First-principles data

Crystal; Symmetry; Case; Theory; Result
ordered Hg0.5Zn0.5S0.5Te0.5; I212121; neutral Zn-site vacancy, relative to the pure elements, supercell of 32 atoms; HSE06 hybrid DFT; E_f 2.46 eV
ordered InP0.25As0.75; Pmn21; neutral antisite As on the P sublattice, relative to the pure elements, supercell of 32 atoms; GGA-PBEsol; E_f 0.02 eV
rubidium calcium chloride; P4/mbm; (100)-oriented surface, 11.1 Å thick layer; HSE12; calculated minimum vertical band gap 6.503 eV
Cd2BaCs2O4; C2/m; -; SevenNet-l3i5 (machine-learned potential); mean atomic volume 24.0 Å3/atom